compound & space group & case & theory & remark & result \\
\hline
rhombohedral palladium nickel fluoride PdNiF₆ & R3̄ & (112̄0) surface, film 9.8 angstroms in thickness & PBEsol+U & - & electron affinity 7.32 eV \\
orthorhombic Nb-W-Mo compound NbWMo₄ & Cmm2 & - & HSE12s+SOC & - & density of states within about 0.2 eV of the Fermi level 0.397 states/eV per atom \\
tetragonal V-Sn compound V₂Sn & I4/mmm & (1 0 0) surface, film 8.1 angstroms in thickness & DFT-LDA & doubtful: it includes the strain energy of another functional's geometry & surface energy 2.24 J/m² \\
tetragonal double perovskite Cs₂AgAuCl₆ & - & (1 0 0) surface, film 14.4 angstroms in thickness & DFT (PBEsol) & - & electron affinity 5.18 eV \\
cubic Sc-Fe-Ir-Rh compound ScFeIrRh & F4̄3m & - & N12 & - & density of states within about 0.4 eV of the Fermi level 1.031 states/eV per atom; spin polarisation near the Fermi level -64.12 %; largest spin moment on one atom 3.059 μB \\
CePt2RhB & P4/mmm & - & DFT (PBEsol) & - & density 13.61 g/cm³; mean distance to the nearest neighbour 2.310 Å; mean distance from Rh to its 2 nearest neighbours 2.109 Å; mean distance from Pt to its 2 nearest neighbours 2.158 Å \\
MgLa2Al7 & P-4m2 & - & r2SCAN meta-GGA & - & density of states within about 0.4 eV of the Fermi level 0.440 states/eV per atom \\
tetragonal ordered InAs₀.₅Sb₀.₅ & P4̄m2 & - & r2SCAN meta-GGA & - & volume 31.8 Å³ per atom \\
hexagonal magnesium aluminum boride MgAlB₄ & P6/mmm & point defect Ag_{Mg}, 1 in every 4 substituted & PET-MAD-S 1.6 (machine-learned potential) & - & substitution energy 2.29 eV \\
Ta3Nb4Mo & Im-3m & - & r2SCAN meta-GGA & - & formation energy -0.02 eV per atom \\
tetragonal sodium chromate(VI) (Na₂CrO₄) & I4̄2m & (1 0 0) surface, film 11.0 angstroms in thickness & PET-OMat-S (machine-learned potential) & - & surface energy 0.27 J/m² \\
HfPdGa2 & Pnma & (100) surface, 13.0 Å film & HSE06 hybrid DFT & - & work function 4.15 eV \\
monoclinic Mg₆S₅Se & C2/m & (0 1 0) surface, film 5.5 angstroms in thickness & DFT (PBEsol) & - & surface energy 1.20 J/m² \\
triclinic Na₃Cu₃P₂Se₄S₄ & P1 & - & r2SCAN meta-GGA & - & density 3.617 g/cm³; mean distance to the nearest neighbour 2.277 Å; lattice constant a 6.293 Å; lattice constant b 6.399 Å; lattice constant c 8.731 Å; mean distance from S to its 2 nearest neighbours 2.171 Å \\
rhombohedral GST-124 (GeSb₂Te₄) & R3m & - & CAM-B3LYP & - & computed widest gap near the Fermi level 2.490 eV; computed gap between filled and empty levels 2.490 eV \\
cubic V-Mn-Ru-Co compound VMnRuCo & F4̄3m & (1 1 0) surface, film 8.2 angstroms in thickness & PBEsol+DMFT & - & largest lasting moment of a d shell in the paramagnet 3.850 μB; largest instantaneous moment of a d shell 3.958 μB \\
triclinic calcium aluminum germanide CaAl₃Ge & P1 & point defect V_{Al}⁰ (site 2 of 3), 25-atom simulation cell & HSE06 hybrid DFT & - & density of states within about 0.4 eV of the Fermi level 0.341 states/eV per atom \\
Z-phase NbCrN & - & (1 0 1) surface, film 11.1 angstroms in thickness & vdW-DF-cx & - & density of states within about 0.2 eV of the Fermi level 0.557 states/eV per atom \\
cubic Ti-W compound TiW₇ & Im3̄m & - & r2SCAN meta-GGA & - & lattice constant a 6.325 Å \\
hexagonal Zr₃PdPtNiAl₃ & P6̄ & - & MS0 & - & density of states within about 0.4 eV of the Fermi level 0.480 states/eV per atom \\
rhombohedral Mg-Pd-Sn compound MgPd₄Sn₂ & R3̄m & (0001) surface, film 14.5 angstroms in thickness & DFT (PBEsol) & - & computed band gap 0.00 eV \\
tetragonal LaZnPO & P4/nmm & (1 0 0) surface, film 8.0 angstroms in thickness & r2SCAN meta-GGA & - & electron affinity 2.43 eV \\
tetragonal lead mercury selenide PbHg₃Se₄ & I4̄2m & - & DFT (PBEsol) & doubtful & mean electronic relative permittivity 10.77; long-wavelength refractive index (mean over directions) 3.282 \\
orthorhombic Ta-Nb-W compound Ta₅NbW₆ & Immm & (0 0 1) surface, film 6.8 angstroms in thickness & r2SCAN meta-GGA & - & work function 4.86 eV \\